Computed values

Q: What does rev-vdW-DF2 give for HfBe2H2 (space group P6/mmm, hexagonal)?
A: The atomic volume is 8 A^3/atom.

Task: estimate the r²SCAN result for CuMg3O4 (space group Cmmm).
Answer: maximum on-site magnetic moment 0.67 μ_B, saturation magnetization 0.00 T and magnetic energy difference ΔE = E_other − E_FM (lowest-energy other order) -2 meV per magnetic atom

Task: estimate the r²SCAN result for Sr3O2(O2) (space group Cm, monoclinic).
Answer: formation energy ΔE_cp relative to the most competing phases 36 meV/atom

Q: What does r²SCAN give for YRu2Ge2 (space group I4/mmm, tetragonal)?
A: The bulk resistivity at room temperature is 20 μΩ cm.

As measured, Cu2HgSiTe4 (I-42m) has a density of 6.5416 g/cm³ (tetragonal, calculated from X-ray cell).
Q: What does HSE give for stannite Cu2HgSiTe4 (space group I-42m)?
A: The calculated minimum direct energy gap is 0.87 eV and the crystal density is 6.37 g/cm³.

Task: estimate the optB88-vdW result for Nb2BTe2 (space group P-3m1).
Answer: crystal density 7.21 g/cm³ and density of states at the Fermi level 1.05 per eV per atom

Q: What does r²SCAN+rVV10 give for tetragonal TlSe (space group I4/mcm, tetragonal) (temperature: 300)?
A: The κ_L along the highest-κ direction at 300 K (r2SCAN, BTE) is 0.97 W m-1 K-1, the smallest eigenvalue of the κ_L tensor at 300 K (r2SCAN-BTE) is 0.37 W m-1 K-1, the κ_L,max/κ_L,min at 300 K (r2SCAN, BTE) is 2.61, the direction-averaged phonon thermal conductivity of the isotopically pure crystal at 300 K from the Boltzmann transport equation with r2SCAN is 0.57 W m-1 K-1, the mode-averaged phonon linewidth normalized by frequency at 300 K in r2SCAN with van der Waals corrections is 7.0 % and the wave-like tunneling fraction of the lattice thermal conductivity at 300 K from r2SCAN with van der Waals corrections is 13 %.

Q: What does HSE give for CsBr2F (space group P4/mmm, tetragonal)?
A: The calculated minimum direct energy gap is 3.05 eV.